Na4SrSi3O9 (R32) was studied in r²SCAN, where its average high-frequency dielectric constant ε∞ equals 2.51.
Sr2ZnBiN (P21/m) (at 600 K) was studied in r2SCAN+rVV10, where its lattice component of thermal conductivity (κl) equals 1.1 W/(m·K), its isotopically pure lattice thermal conductivity equals 1.1 W/(m·K), its κL at 100 nm grain size equals 0.87 W/(m·K), its phononic thermal diffusivity equals 0.69 mm²/s, its ρc_v equals 1.59 MJ/(m³ K) and its anharmonic phonon line width in % of frequency (heat-capacity-weighted average) equals 6.1.
Al3Mg2MnS8 (R-3m) (absolute temperature 300 K) was studied in r²SCAN (remark: metallic, and in good metals electrons carry most of the heat; the lattice part leaves out scattering by electrons, so may be too high), where its lattice component of thermal conductivity (κl) equals 6.1 W/(m·K), its isotopically pure lattice thermal conductivity equals 6.1 W/(m·K), its κL at 100 nm grain size equals 4.0 W/(m·K), its phononic thermal diffusivity equals 3.2 mm²/s, its ρc_v equals 1.91 MJ/(m³ K) and its anharmonic phonon line width in % of frequency (heat-capacity-weighted average) equals 2.0.
Within HSE06 with spin–orbit coupling, electrons in Y4C3 (I-43d) is found to have a Seebeck coefficient S at T = 300 K and doping concentration 1e+18 cm⁻³ of -452 μV/K, a Seebeck coefficient S at T = 300 K and doping concentration 1e+19 cm⁻³ of -258 μV/K, a Seebeck coefficient S at T = 300 K and doping concentration 1e+20 cm⁻³ of -99 μV/K and a Seebeck coefficient S at T = 300 K and doping concentration 1e+21 cm⁻³ of -30 μV/K.
Mg6O8Sn (Fm-3m) was studied in r²SCAN, where its specific heat at constant volume at 298 K equals 0.715 J/(g K).
Within r2SCAN with spin–orbit coupling, electrons in the conduction band of 2H-GaSb (remark: The undoped crystal's own electrons and holes change the coefficient by 10 μV/K or more up to 10¹⁸ per cm³ at 600 K and up to 10¹⁹ at 900 K, and the second set's often at heavier doping and lower temperature too. Those values hang on the gap, and on giving electrons and holes the same relaxation time. r2SCAN usually makes a gap too narrow. HSE06 gives these bands a gap of 0.50 eV) is found to have a maximum power factor per unit relaxation time (PF/τ) for Seebeck magnitudes ≥ 100 μV/K at 300 K of 3.1 ×10¹⁰ W/(m K² s) and a maximum power factor per unit relaxation time (PF/τ) for Seebeck magnitudes ≥ 100 μV/K at 600 K of 67 ×10¹⁰ W/(m K² s).
Within r²SCAN, PS4Sm (I41/acd) (absolute temperature 600 K) is found to have a median free path of the heat carriers of 34 nm, a median group speed of heat-conducting phonon modes of 2.4 km s⁻¹ and a median lifetime of the phonons responsible for heat conduction of 12 ps.
Within r²SCAN, LaNbO12P2S (Cc) is found to have a mean onsite force constant of the lanthanum atoms of 231 N/m, a mean onsite force constant of the niobium atoms of 539 N/m, a mean onsite force constant of the phosphorus atoms of 991 N/m, a mean onsite force constant of the sulfur atoms of 1235 N/m and a mean onsite force constant of the oxygen atoms of 351 N/m.
Fe2Mg3O7 (Cmc21) was studied in r2SCAN+U and HSE06, where its C11 equals 287 GPa, its C12 equals 93.7 GPa, its C13 equals 116 GPa, its C22 equals 280 GPa, its C23 equals 88.8 GPa and its C33 equals 279 GPa.
AlLa3O (Pm-3m) was studied in r2SCAN+rVV10, where its square root of the per-axis mean-square displacement (MSD) of La at 298 K equals 0.093 angstrom, its square root of the per-axis mean-square displacement (MSD) of Al at 298 K equals 0.104 angstrom and its square root of the per-axis mean-square displacement (MSD) of O at 298 K equals 0.085 angstrom.
Within r²SCAN, AlC4Ti3 (Pm-3m) is found to have a highest phonon energy ħω_max of 90 meV.
Within r2SCAN and HSE06, N2PtSr2 (I4/mmm) is found to have an ε_inf of 7.20, an ionic contribution to the dielectric constant of 9.79, a refractive index (RI) of 2.68, a birefringence of 0.798, a sub-bandgap reflectance of 0.209 and an electronic contribution to the polarizability of 15.3 Å³ per formula unit.
Within r2SCAN+rVV10, As2Br12Cs5 (R-3m) (absolute temperature 300 K) (remark: metallic, and in good metals electrons carry most of the heat; the lattice part leaves out scattering by electrons, so may be too high) is found to have a lattice thermal conductivity κL in the a direction of 0.33 W/(m·K), a lattice thermal conductivity along the b axis of 0.33 W/(m·K) and a phonon thermal conductivity parallel to c of 0.28 W/(m·K).
HfO3Sr (R-3) was studied in r²SCAN, where its mean onsite force constant of the strontium atoms equals 128 N/m, its mean onsite force constant of the hafnium atoms equals 395 N/m and its mean onsite force constant of the oxygen atoms equals 187 N/m.
Within r²SCAN, tetragonal Ge3Nb5 (absolute temperature 300 K) is found to have a force from third-order IFCs as % of that from second-order IFCs at classical thermal displacements of 13, a 4ph percentage of the scattering rate of heat-carrying modes of 7 and an off-diagonal contribution to lattice thermal conductivity in percent of 3.
Within r2SCAN+rVV10, Cr2Se3S (P3m1) (at 600 K) is found to have a median speed of heat-carrying phonons along the lowest-κ direction of 1.5 km s⁻¹ and a median τph (heat carriers, lowest-κ direction) of 37 ps.